Q: What does G0W0 with spin-orbit coupling give for orthorhombic CsSbSe3 (Immm)?
A: The calculated band gap is 1.7 eV.

Task: estimate the r²SCAN result for the (010) surface of Ni7Ge3 (Cmmm) (remark: on (010), O next to Ge and Ni, H to Ni).
Answer: adsorption energy ΔE_ads of H2O dissociated into neighboring fragments, calculated with r2SCAN -0.36 eV

Task: estimate the r²SCAN result for LiAgSiS3 (C2221).
Answer: ΔHf -0.8 eV atom⁻¹

Q: What does evGW0 give for monoclinic Zn3PCl2F (Pm)?
A: The calculated band gap is 3.0 eV.

Q: What does HSE06 give for GaAlO3 (P21/c)?
A: The ΔHf is -2.5 eV atom⁻¹.

Task: estimate the RPBE result for a (112) slab of tetragonal PrAu2Al2 (P4/nmm).
Answer: DFT-RPBE adsorption energy E_ads of N -1.18 eV

Task: estimate the r²SCAN result for monoclinic LaThSiO4N (P21/c).
Answer: ΔHf -3.1 eV atom⁻¹

Q: What does r2SCAN+rVV10 give for Cs4ZnSe4 (P21212)?
A: The density is 4.06 g cm⁻³ and the cohesive energy (E_coh) is 2.80 eV atom⁻¹.